First-principles data

crystal & symmetry & case & measured & method & remark & result \\
\hline
ordered WS$_{1.5}$Se$_{0.5}$ & Cm & - & - & vdW-DF-cx & - & mean atomic volume 18.3 Å³/atom \\
Al$_{2}$AsBi & P3m1 & - & - & PBE0 & - & calculated E$_{g}$^dir 0.851 eV \\
ordered Sn$_{0.5}$Ge$_{0.5}$O$_{2}$ & P$\bar{4}$2$_{1}$m & shear strain of +3% between the [001] and [110] directions & - & SevenNet-l3i5 (machine-learned potential) & - & E$_{strained}$ − E$_{unstrained}$ 3.145 meV per atom; shear stress 3.010 GPa \\
gamma-Y$_{2}$Si$_{2}$O$_{7}$ & P2$_{1}$/c & - & - & LDA & doubtful: it includes the strain energy of another functional's geometry & energy per atom referenced to the C2/m structure 0.99 meV per atom \\
TiTaRu$_{2}$ & P4/mmm & - & - & GGA-PBE & - & density of states N(E) averaged over approximately E$_{F}$ ± 0.2 eV 0.822 states/eV per atom; Fermi velocity averaged over the Fermi surface 3.305 10⁵ m/s; Voigt–Reuss–Hill shear modulus 78.67 GPa; VRH-averaged elastic modulus E 212.0 GPa; elastic stiffness constant C$_{11}$ 348.3 GPa; elastic stiffness constant C$_{12}$ 141.6 GPa \\
NaAsF$_{6}$ & Fm$\bar{3}$m & - & - & GLLB-SC & doubtful & hole eff. mass (directional harmonic avg.) 7.645 mₑ \\
Sc$_{3}$BiO$_{6}$ & R3 & ε_[0001] = +0.5%, uniaxial & - & revPBE & - & calculated energy band gap 3.13 eV \\
Mg$_{2}$CrMoO$_{8}$ & I$\bar{4}$m2 & - & - & r²SCAN & doubtful & m$_{e}$* 2.64 mₑ \\
YGe2SbTe5 & P3m1 & at 2 GPa & - & rev-vdW-DF2 & - & lattice constant a 4.215 Å; c 16.96 Å; calculated density 6.324 g/cm^3; mean nearest-neighbor separation 2.949 Å; shortest Te nearest-neighbour distance 2.890 Å; distance from Te to its farthest first-shell neighbor 3.226 Å \\
AgIn$_{2}$Sn$_{2}$ & Fmm2 & at p = 2 GPa & - & GGA-PBEsol & - & distance from Ag to its farthest first-shell neighbor 3.521 Å; volumetric strain -3.239 % \\
TiTaAl$_{2}$ & Pmmm & - & - & GGA-PBEsol & without LO-TO splitting & ω$_{max}$(Γ) 322 1/cm \\
ordered Sc$_{0.5}$In$_{0.5}$N & P4/nmm & - & - & GGA-PBE & - & lattice constant a 3.264 Å; c 9.244 Å; calculated density 6.333 g/cm^3; mean nearest-neighbor separation 2.252 Å \\
MoCSi & I4mm & - & - & PET-MAD-S 1.6 (machine-learned potential) & - & lowest optical-branch frequency at the BZ center (negative for an imaginary mode) 185.8 1/cm \\
ZrPCl & P$\bar{4}$m2 & at p = 0.5 GPa & - & HSE06 & - & calculated energy band gap 1.29 eV \\
CuPt-ordered In$_{0.5}$Ga$_{0.5}$P & - & biaxial ε$_{∥}$ = -1.2%, (10$\bar{1}$0) plane & unstrained In0.5Ga0.5P (CuPt-ordered, R3m): band gap 1.85 eV (298 K, ordered alloy, smallest gap observed) & HSE06@PBE & - & calculated E$_{g}$^dir 1.258 eV \\
ordered AlSe$_{0.5}$S$_{0.5}$ & P$\bar{6}$m2 & - & - & PBE+D3(BJ) & - & bulk modulus B 33 GPa \\
LuGa$_{3}$O$_{6}$ & Cm & - & - & GGA-PBE & without LO-TO splitting & ω$_{max}$(Γ) 750 1/cm \\
In$_{3}$GaAl$_{2}$N$_{6}$ & P3m1 & biaxial ε$_{∥}$ = +0.5%, (10$\bar{1}$0) plane & - & HSE06@PBE & - & calculated E$_{g}$^dir 1.173 eV \\
WZrN$_{2}$ & Pmma & constrained to the WMoN$_{2}$ lattice & - & optB88-vdW & - & density of states N(E) averaged over approximately E$_{F}$ ± 0.2 eV 0.249 states/eV per atom \\
CdSbBiS & P4/nmm & at p = 3 GPa & - & LDA & - & mean atomic volume 23.3 Å³/atom \\
3R-WS2 & R3m & - & WS2 (hexagonal, P63/mmc): formation enthalpy -259.4 kJ/mol, or -0.8962 eV/atom (298 K) & PBE+D3(BJ) & - & heat of formation -0.95 eV/atom \\
PtSnS & P2$_{1}$3 & shear strain of +1.12% between the [110] and [001] directions & - & LDA & - & calculated energy band gap 0.62 eV \\
Mo$_{3}$S$_{5}$Te & - & isolated sheet & - & GGA-PBEsol & - & hole eff. mass (directional harmonic avg.) 0.667 mₑ \\
InGa$_{3}$Se$_{2}$S$_{2}$ & P3m1 & biaxial ε$_{∥}$ = -0.75%, (0001) plane & - & optB88-vdW & - & E$_{strained}$ − E$_{unstrained}$ 0.932 meV per atom; mean in-plane stress (negative in compression) -0.820 GPa \\